r²SCAN+rVV10 gives a top Hf atom (originally bonded to 6 F; already out on the surface, 6.3 Å from its lattice site) carrying 4 acac (the surface has 4 F fewer) on F-terminated m-HfO2(-111) (18.3 F nm⁻²) (restructured surface, 1.31 nm² supercell) (remark: a state may be metastable; crowded by its periodic images; the surface has many rebuilt forms, and lower ones may exist; the surface is metastable, as it has a lower form) an atomic charge of Hf from Bader analysis of 2.85 e, a total Bader charge of the ligands of -2.53 e, an outward relaxation of the Hf atom of 0.02 angstrom, a minimum Hf-surface bond length of 2.14 angstrom and a number of unbroken bonds between the Hf atom and the surface of 2.
r²SCAN+rVV10 predicts that the added Hf atom (originally bonded to 6 F) carrying 2 H (the surface has 2 F fewer) on (100) HfF4 with one additional HfF4 unit (in-plane supercell area: 1.52 nm2) has an atomic charge of Hf from Bader analysis of 2.73 e, a total Bader charge of the ligands of -1.02 e, an outward relaxation of the Hf atom of -0.89 angstrom, a minimum Hf-surface bond length of 2.08 angstrom and a number of unbroken bonds between the Hf atom and the surface of 5.